Ca2PtSnO6 [P21/c], Pt vacancy / r2SCAN with HSE06 band edges (remark: further charges may be stable) / transition level ε(2+/0) measured from the VBM: 0.26 eV / transition level ε(2+/0) measured down from the CBM: 2.49 eV / transition level ε(0/3-) measured from the VBM: 0.84 eV / transition level ε(0/3-) measured down from the CBM: 1.92 eV / transition level ε(3-/4-) measured from the VBM: 1.14 eV / transition level ε(3-/4-) measured down from the CBM: 1.62 eV
SrRuO3 [Pnma], dilute Mn solute / r2SCAN (remark: it replaces Ru; with a chemical potential of -1.27 eV for the replaced atom) / ΔH_sol (elemental solute reference): -3.95 eV